First-principles data

When yttrium-doped tetragonal Hf0.25Zr0.75O2 (space group P42/nmc) with Y on 12.5% of its cation sites and compensating vacancies on 3.12% of its O sites (unstressed, disorder represented by a single Zr21Hf7Y4O62 quasirandom cell) is calculated with r²SCAN+rVV10 (remark: the tetragonal cell is distorted, and is tetragonal only on average), the average Bader charge of Y is 2.26 e, the average Bader charge of Zr is 2.69 e, the average Bader charge of Hf is 2.73 e and the average Bader charge of O is -1.37 e. When antipolar Pbca-HfO2 with 3.12% of the host cations replaced by yttrium and 3.12% by tantalum (unstressed, disorder represented by a single Hf30YTaO64 quasirandom cell) is calculated with r²SCAN+rVV10, the average Bader charge of Y is 2.25 e, the average Bader charge of Hf is 2.73 e, the average Bader charge of Ta is 3.04 e and the average Bader charge of O is -1.36 e. When ZrO2:Y (6.25 cat%) in the monoclinic P21/c phase with compensating V_O on 1.56% of sites (on a (111) polar-phase template at +3% epitaxial strain, in its own energetically favored orientation, one Zr30Y2O63 quasirandom configuration) is calculated with r²SCAN+rVV10, the average Bader charge of Y is 2.24 e, the average Bader charge of Zr is 2.68 e and the average Bader charge of O is -1.35 e. We ran r²SCAN+rVV10 on polar orthorhombic (Pca21) HfO2 with Y on 3.12% of the cation sites and Nb on 3.12% of the cation sites (unstressed, disorder represented by a single Hf30YNbO64 quasirandom cell) and found that its average Bader charge of Y is 2.25 e, its average Bader charge of Hf is 2.73 e, its average Bader charge of Nb is 2.88 e and its average Bader charge of O is -1.36 e.